Computed values

## NaCuAs (P63/mmc)
PBE results
density of states within about 0.2 eV of the Fermi level: 0.676 states/eV per atom

## Mg3Y2In3 (P-6m2)
LDA results
density of states within about 0.2 eV of the Fermi level: 0.660 states/eV per atom

## ordered Hf0.25Ti0.75N (Cmmm), (100) in-plane biaxial strain of +1%
PBEsol results
density of states within about 0.2 eV of the Fermi level: 0.408 states/eV per atom
energy relative to the unstrained cell: 3.472 meV/atom
mean in-plane stress, positive in tension: 5.727 GPa

## PtPd3 (R-3m)
r2SCAN results
density of states within about 0.2 eV of the Fermi level: 1.836 states/eV per atom
mean Fermi velocity: 3.131 10⁵ m/s

## Ti2CuAl (P4/mmm), (001) in-plane biaxial strain of -1%
PBEsol results
density of states within about 0.2 eV of the Fermi level: 0.987 states/eV per atom

## 1T-PtTe2
r2SCAN+rVV10 results
density of states within about 0.2 eV of the Fermi level: 0.379 states/eV per atom
mean Fermi velocity: 5.496 10⁵ m/s

## B2 MgLu (Pm-3m)
r2SCAN results
density of states within about 0.2 eV of the Fermi level: 0.940 states/eV per atom
mean Fermi velocity: 4.616 10⁵ m/s

## Ti2PdCoSi4 (Pm)
PBE results
density of states within about 0.2 eV of the Fermi level: 0.370 states/eV per atom